Cs3VSe4 [I-43m]
functional: DFT-r2SCAN
splitting between the lowest and next conduction bands at the conduction band minimum: 0.00 eV
minimum VB1–VB2 splitting over states near the VBM: 0.00 eV
hole effective mass in the lightest direction: 2.30 m_0
hole effective mass in the heaviest direction: 2.30 m_0
depth of the highest opposite-spin valence state below the valence band maximum: 0.00 eV
separation ΔE between the top valence band and the next lower band at the hole band edge: 0.00 eV

La2MgMnO6 [R-3]
functional: DFT-r2SCAN
ρ_calc: 6.46 g/cm³
energy above the lowest-energy combination of other phases: -74 meV/atom
E_coh: 6.18 eV per atom

monoclinic Sc5HfN4 [C2/m], interstitial O (O_i)
functional: DFT-r2SCAN
binding energy of a single interstitial O atom: 6.98 eV
ΔV_rel(O_i): -3.2 Å3
total magnetic moment of the cell with one extra O atom relative to the pristine cell: 0.00 μ_B

hexagonal UPtSn [P-62m]
functional: DFT-r2SCAN
formation enthalpy: -0.8 eV per atom

orthorhombic SrRhSb [Pnma]
functional: r2SCAN+rVV10
V/N: 23 Å^3/atom

tetragonal PbLa5Te4 [I4/m]
functional: r2SCAN+rVV10
magnetic moment: 0.0 μ_B/atom

NaInCl4 [C2/m], (100) surface
functional: r2SCAN+rVV10
VBM depth below vacuum: 8.2 eV

orthorhombic VSe5 [Cmcm], scheme: MBD-FI, parts: layers
functional: HSE06+MBD-FI (on r2SCAN+rVV10's structures)
HSE06+MBD-FI exfoliation energy: 14.79 meV/Å²

orthorhombic TmCuGa [Imm2]
functional: DFT-r2SCAN
average energy of a set of vacancies: 1.83 eV

Nb5Si3 [P63/mcm], (11-22) surface
functional: DFT-r2SCAN
electron work function: 4.1 eV

trigonal LaSnO [P-3m1]
functional: DFT-HSE06
magnetic moment: 0.0 μ_B/atom

Sc15TaW16N48 [P1]
functional: DFT-HSE06
theoretical Eg: 0.0 eV

monoclinic Cu2CdGeTe3Se [Cm], (010) surface
functional: DFT-r2SCAN
remark: on (010), next to Cu
kinetic barrier to dissociation of surface-bound CH4 with the r2SCAN meta-GGA: 1.68 eV
r2SCAN activation energy for CH4 dissociation from the gas phase: 1.552 eV
transition-state energy ETS for dissociative adsorption of CH4 (r²SCAN): 1.55 eV

triclinic NaSr3Zr4(AsO4)8 [P1]
functional: r2SCANh
remark: the magnetic order is undecided
site magnetic moment (max.): 0.44 μ_B
μ0M: 0.02 T

rhombohedral Sc4ZnGa3 [R-3m]
functional: DFT-r2SCAN
formation enthalpy: -0.6 eV per atom

tetragonal Ca2AlO3Cl [P4/nmm]
functional: DFT-HSE06
theoretical smallest valence-to-conduction band separation at the same k-point: 6.59 eV

rhombohedral barium cyanate (BaC2O2N2) [R-3c]
functional: the study of doping limits (r2SCAN+rVV10, against HSE06's band edges)
n-type Fermi-level limit below EC: 1.36 eV

hexagonal Sc2Al [P63/mmc]
functional: DFT-HSE06
theoretical Eg: 0.0 eV

KNbO3 [Fd-3m]
functional: DFT-HSE06
theoretical Eg: 4.6 eV

cubic V6CoNi [Pm-3], (221) surface, no spin
functional: DFT-r2SCAN
electron work function: 3.9 eV

wurtz-stannite Cu2MgSiS4
functional: DFT-r2SCAN
electronic contribution to the dielectric constant from r2SCAN: 6.05

GeSe [Cmcm]
functional: r2SCAN+D4
vacuum potential step across an isolated monolayer: 0.00 eV

tetragonal YAgTe2 [P-421m], (102) surface
functional: DFT-r2SCAN
surface energy per unit area: 0.4 J/m2

monoclinic cadmium orthovanadate (Cd3V2O8) [P21], neutral missing O atom (Va_O)
functional: DFT-r2SCAN
change in total cell magnetization due to one vacancy: 0.00 μ_B

SrBi2O6 [P-31m]
functional: DFT-r2SCAN
ρ_calc: 6.91 g/cm³
energy above the lowest-energy combination of other phases: 22 meV/atom
E_coh: 4.06 eV per atom

LiAc2TaO6 [P21/c]
functional: DFT-HSE06
theoretical Eg: 5.7 eV

orthorhombic zinc orthosilicate (Zn2SiO4) [Pbca], start: r²SCAN
functional: G₀W₀@r2SCAN
lowest direct QP gap from one-shot GW starting from r2SCAN: 5.66 eV
offset of the smallest direct gap above the band gap in G0W0 starting from r2SCAN: 0.00 eV
measured: Zn2SiO4 (willemite, R-3): band gap = 5.4 eV

cubic Hf3CdN [Pm-3m]
functional: DFT-r2SCAN
elastic shear modulus: 71 GPa
tensile modulus: 185 GPa

orthorhombic Cs2PtAs2 [Cmcm]
functional: DFT-HSE06
theoretical Eg: 1.5 eV

tetragonal Pd5SnSe2 [I4/mmm]
functional: DFT-r2SCAN
formation enthalpy: -0.4 eV per atom

monoclinic Y7Cu16IrO32 [C2]
functional: r2SCAN+U
elastic shear modulus: 67 GPa
tensile modulus: 177 GPa

monoclinic cesium tetraperoxotungstate(VI) (Cs2W(O2)4) [P21/c]
functional: r2SCAN+rVV10
elastic shear modulus: 10 GPa
tensile modulus: 26 GPa